DFT results

## α-gallium oxide, P_Ga, charge +2, defect conc. 1E20 cm-3, w/o free-carrier scattering
r²SCAN + T-matrix and Boltzmann transport results
remark: this method missed its lab check on dopants that give free carriers; the defect's scattering is probably a little low
mean phonon-defect scattering rate τ⁻¹ at a frequency of 1.5 THz: 0.80 ns⁻¹
mean phonon-defect scattering rate τ⁻¹ at a frequency of 2 THz: 3.3 ns⁻¹
mean phonon-defect scattering rate τ⁻¹ at a frequency of 3 THz: 38 ns⁻¹
mean phonon-defect scattering rate τ⁻¹ at a frequency of 4 THz: 75 ns⁻¹
mean phonon-defect scattering rate τ⁻¹ at a frequency of 6 THz: 82 ns⁻¹
mean phonon-defect scattering rate τ⁻¹ at a frequency of 8 THz: 110 ns⁻¹